Simulation summary

At the transition-state theory on r2SCAN+rVV10 level, the reaction C3H7O* → C3H6O + H* at a full inhibitor layer of isopropanol (bound by iPrOH → C3H7O* + ½ H2; 4.0 per nm²) on bare tungsten(110) (1.48 nm² cell) (remark: this method missed its lab check on layers' densities and losses; with estimated vibrations) shows a log10 of the forward pre-exponential factor (in s⁻¹) at 250 °C of 13.5 and a log10 of the forward reaction rate constant in s⁻¹, T = 250 °C of 5.1.